First-principles data

formula; symmetry; system; theory; result
ordered ScGa₀.₅Al₀.₅O₃; #146; -; DFT-PBE; V/N 10.6 Å³/atom
Cd₃Be₃SSe₅; #156; -4.5% biaxial strain in the (0001) plane, other dimensions held; HSE06@PBE; computed bandgap 1.45 eV